Computed values

SCAN+rVV10 run on tetragonal Mn2YB2 in #139 finished: density of states within about 0.2 eV of the Fermi energy = 0.409 states/eV per atom, spin polarisation in the vicinity of the Fermi level = -17.94 %, maximum site-projected spin moment = 2.285 μ_B